Simulation summary

Ru(0001)-p(2×2)-O (θ = 1/4, hcp sites), surface Ru atom (bonded to H, O and 9 Ru; 1.1 Å below the adsorbate-free surface's top heavy atom; one of 2 alike) beside reacted PH3 (split into PH2 (on Ru) and H (on Ru)), adsorbed at an areal density of 0.99/nm² | r2SCAN+rVV10 (remark: other products may be lower) | bond length Ru-H: 1.88 Å | bond length Ru-O: 2.01 Å | shortest bond length Ru-Ru: 2.55 Å | longest bond length Ru-Ru: 2.85 Å